DFT results

Calculations on LaNi3PtGa6 intermetallic in #38 with r2SCAN meta-GGA yield a density of states within about 0.4 eV of the Fermi energy of 0.382 states/eV per atom and an energy of mixing ΔE_mix (reference states: LaPt4Ga6 and LaNi4Ga6, both in space group P-6m2) of -2.334 meV per atom. With DFT (PBEsol), we obtain for neutral antisite Ti on the Ta sublattice in ordered TiTa0.5Nb0.5C2 in #166 (32 atoms/cell) a density of states within about 0.4 eV of the Fermi energy of 0.295 states/eV per atom. Calculations on a neutral C vacancy in ZrHf4CN4 in #107 (50 atoms/cell) with DFT (PBEsol) yield a density of states within about 0.4 eV of the Fermi energy of 0.281 states/eV per atom. With DFT (PBEsol), we obtain for neutral antisite Zn on the Ni sublattice in zinc nickel selenide (ZnNi2Se4) in #141 (28 atoms/cell) a density of states within about 0.4 eV of the Fermi energy of 0.556 states/eV per atom. Calculations on an Ag substitutional on Y in ThSi2-type YSi2 in #141 (Ag doping level: 10%) with DFT-LDA yield a density of states within about 0.4 eV of the Fermi energy of 0.438 states/eV per atom. With LAK, we obtain for ZrHf5CO2 in #8 a density of states within about 0.4 eV of the Fermi energy of 0.611 states/eV per atom. Calculations on Sc4Ir2PdZn intermetallic in #166 with vdW-DF3-opt1 yield a density of states within about 0.4 eV of the Fermi energy of 0.587 states/eV per atom. With HSE06 hybrid DFT, we obtain for an Au substitutional on Pd in Mg3Pd3In intermetallic in #166 (on 1 of 12 sublattice sites) a density of states within about 0.4 eV of the Fermi energy of 0.302 states/eV per atom. With r2SCAN+rVV10, we obtain for neutral antisite Al on the Co sublattice in CoAl2 intermetallic in #123 (24 atoms/cell) a density of states within about 0.4 eV of the Fermi energy of 0.448 states/eV per atom. With optPBE-vdW, we obtain for a neutral Ir vacancy (4-fold site) in SrIr2In2 intermetallic in #129 (30 atoms/cell) a density of states within about 0.4 eV of the Fermi energy of 0.468 states/eV per atom. Calculations on an Au substitutional on Ag in PtAgCu6 intermetallic in #123 (on 1 of 4 sublattice sites) with HSEsol yield a density of states within about 0.4 eV of the Fermi energy of 0.179 states/eV per atom. Calculations on P substituting for S (site 3 of 3) in Sn4S3Se3Te2 in Pm (1 in 6) with rVV10 yield a density of states within about 0.4 eV of the Fermi energy of 0.325 states/eV per atom. With rev-vdW-DF2, we obtain for a neutral Pd vacancy (11-fold site) in MgPd5Ga intermetallic in #123 (28 atoms/cell) a density of states within about 0.4 eV of the Fermi energy of 0.653 states/eV per atom. With r2SCAN meta-GGA, we obtain for the neutral La self-interstitial in lanthanum palladium arsenide (La2PdAs2) in #194 (30 atoms/cell) a density of states within about 0.4 eV of the Fermi energy of 0.281 states/eV per atom. Calculations on hafnium zirconium oxide (HfZrO) in #14 with HSE06 hybrid DFT yield a density of states within about 0.4 eV of the Fermi energy of 0.240 states/eV per atom. With r2SCAN meta-GGA, we obtain for a neutral Ti vacancy in hafnium titanium vanadium nitride (Hf2Ti2VN5) in #166 (40 atoms/cell) a density of states within about 0.4 eV of the Fermi energy of 0.384 states/eV per atom.